| Formula | System | Method | Remark | Result |
|---|---|---|---|---|
| amorphous Ga-Zn oxide (Ga:Zn = 5:1) | O atom (neighbours Ga at 1.93 Å (which has 4 O), Ga at 1.95 Å (5 O), Ga at 1.95 Å (3 O), Zn at 2.37 Å (6 O); 2.67 Å from the defect) at an O vacancy (charge 0; the missing O was bonded to 3 Ga; nearest metals Ga at 1.5 Å, Ga at 1.6 Å, Ga at 2.8 Å, Ga at 3.1 Å and Ga at 3.7 Å), 1 eV broadening, energy scale calibrated to ZnO's measured peak | r²SCAN with half a core hole | such values missed their lab check; a learned potential made the glass | onset of the O K-edge absorption (where the cross-section reaches 0.25 Mb) 532.86 eV; centroid of the O K-edge absorption (over 528 to 548 eV) 538.98 eV; peak energy of the O K-edge absorption (1st of 3 peaks) 534.8 eV; peak energy of the O K-edge absorption (2nd of 3 peaks) 537.8 eV; peak energy of the O K-edge absorption (3rd of 3 peaks) 539.8 eV |
| non-crystalline Ga-Zn oxide of metal composition Ga:Zn = 1:5 | O atom (neighbours Zn at 1.87 Å (which has 4 O), Zn at 2.00 Å (4 O), Zn at 2.04 Å (4 O), Zn at 2.05 Å (4 O)), defect-free, quenched sample 7, 1 eV broadening, energy scale calibrated to ZnO's measured peak | LAK with a full core hole on r²SCAN geometries | such values missed their lab check; a learned potential made the glass | onset of the O K-edge absorption (where the cross-section reaches 0.25 Mb) 531.61 eV; centroid of the O K-edge absorption (over 528 to 548 eV) 538.94 eV; peak energy of the O K-edge absorption (1st of 4 peaks) 533.6 eV; peak energy of the O K-edge absorption (2nd of 4 peaks) 537.7 eV; peak energy of the O K-edge absorption (3rd of 4 peaks) 540.6 eV; peak energy of the O K-edge absorption (4th of 4 peaks) 544.9 eV |
| non-crystalline In-Ga oxide of metal composition In:Ga = 1:5 | O atom (neighbours Ga at 1.84 Å (which has 4 O), Ga at 1.85 Å (4 O), In at 2.19 Å (6 O)), defect-free, quenched sample 8, 1 eV broadening, energy scale calibrated to ZnO's measured peak | LAK with a full core hole on r²SCAN geometries | such values missed their lab check; a learned potential made the glass | onset of the O K-edge absorption (where the cross-section reaches 0.25 Mb) 532.68 eV; centroid of the O K-edge absorption (over 528 to 548 eV) 538.64 eV; peak energy of the O K-edge absorption (1st of 2 peaks) 534.4 eV; peak energy of the O K-edge absorption (2nd of 2 peaks) 538.1 eV |
| amorphous indium gallium zinc oxide with an atomic ratio of In:Ga:Zn = 1:4:1 | O atom (neighbours Ga at 1.83 Å (which has 5 O), Ga at 1.93 Å (6 O), Zn at 2.10 Å (4 O), Ga at 2.12 Å (5 O); 3.88 Å from the defect) at an O vacancy (charge +2; the missing O was bonded to 1 In, 1 Ga and 1 Zn; nearest metals Zn at 2.2 Å, In at 2.4 Å, Ga at 2.7 Å, Ga at 3.2 Å and Ga at 3.8 Å), 1 eV broadening, energy scale calibrated to ZnO's measured peak | LAK with a full core hole on r²SCAN geometries | such values missed their lab check; a learned potential made the glass | onset of the O K-edge absorption (where the cross-section reaches 0.25 Mb) 532.68 eV; centroid of the O K-edge absorption (over 528 to 548 eV) 539.21 eV; peak energy of the O K-edge absorption (1st of 3 peaks) 535.3 eV; peak energy of the O K-edge absorption (2nd of 3 peaks) 541.3 eV; peak energy of the O K-edge absorption (3rd of 3 peaks) 544.6 eV |